Computed values

CMoNNb [#123] by DFT-LDA => computed bandgap energy 0.00 eV
InAlS2Se [Cmc21] by HSE06+D3 => computed bandgap energy 2.67 eV